First-principles data

Within MS2, TaZr$_2$TiN$_4$ [Pmm2, No. 25] (using the HfZr$_2$TiN$_4$ cell parameters) is found to have a D(E) averaged from about 0.2 eV below to about 0.2 eV above E$_F$ of 0.376 states/eV per atom.

InGaB$_2$N$_4$ [I$\bar{4}$2m, No. 121] (uniaxial [001] strain of +1.6%) was studied in WC, where its calculated E$_{gap}$ equals 1.99 eV.

HfMnCoRh [F$\bar{4}$3m, No. 216] was studied in DFT-LDA, where its calculated E$_{gap}$ equals 0.00 eV.

Within WC, V$_2$CuS$_4$ [Imm2, No. 44] (pressure: 5 GPa) is found to have a D(E) averaged from about 0.2 eV below to about 0.2 eV above E$_F$ of 0.645 states/eV per atom.

Cs$_4$Au$_2$SbP [Amm2, No. 38] was studied in DFT-LDA, where its ΔE$_f$ equals -0.53 eV per atom.

SiCN$_2$ [Pmn2$_1$, No. 31] (+2% (001) biaxial strain) was studied in r2SCAN+D3(BJ)-ATM, where its mean clamped-ion dielectric constant equals 5.150 and its static refractive index n(0) averaged over directions equals 2.269.

AcLaTl$_2$S$_4$ [P2/m, No. 10] was studied in HSE12s, where its calculated E$_{gap}$ equals 2.72 eV.

Within GGA-PBEsol, TaW$_3$C$_2$N$_2$ [P3m1, No. 156] is found to have a calculated density of 15.76 g/cm³, a mean nearest-neighbour distance of 2.182 Å, a lattice parameter a of 2.880 Å, a lattice constant c of 11.51 Å and an average distance from the W site to its 6 nearest neighbors of 2.188 Å.

ScPdZnSn [F$\bar{4}$3m, No. 216] was studied in PET-MAD-S 1.6 (machine-learned potential), where its Voigt–Reuss–Hill shear modulus equals 21.39 GPa, its Young's modulus E in the Hill approximation equals 59.47 GPa, its elastic stiffness c11 equals 98.55 GPa, its elastic stiffness c12 equals 86.37 GPa, its elastic stiffness c44 equals 46.06 GPa and its Poisson's ratio from the Hill-averaged bulk and shear moduli equals 0.390.

Within DD-RSH-CAM, Rb$_2$TiCl$_4$Br$_2$ [I4/mmm, No. 139] is found to have a calculated E$_g$ (direct) of 5.153 eV.

Within GGA-PBEsol, Al2LaInSi [I4mm] is found to have a D(E) averaged from about 0.2 eV below to about 0.2 eV above E$_F$ of 0.438 states/eV per atom, a Voigt–Reuss–Hill shear modulus of 17.14 GPa, a Young's modulus E in the Hill approximation of 47.68 GPa, an elastic stiffness c11 of 82.81 GPa, an elastic stiffness c12 of 70.51 GPa and an elastic stiffness c13 of 61.72 GPa.

Within rVV10, Au2Al2Se3S [Pm] is found to have a ΔE$_f$ of -0.60 eV per atom.

SrAuZnSi2 [I-4m2] was studied in HSE, where its calculated E$_{gap}$ equals 0.00 eV.

Within HSEsol, AgSO$_3$ (silver dithionate) [P2$_1$/m, No. 11] is found to have a Voigt–Reuss–Hill shear modulus of 24.95 GPa, a Young's modulus E in the Hill approximation of 66.10 GPa, a Poisson's ratio from the Hill-averaged bulk and shear moduli of 0.325, a longitudinal wave speed c$_L$ in a polycrystal of 4.238 km/s, a speed of sound (shear waves, polycrystal) of 2.159 km/s and a Θ$_D$ (elastic) of 317.6 K.

MgGeTe$_2$ [R$\bar{3}$m, No. 166] was studied in GGA-PBEsol, where its calculated E$_g$ (direct) equals 1.232 eV.

Fr4ZnP2 [R-3m] was studied in HSE, where its calculated E$_{gap}$ equals 0.90 eV.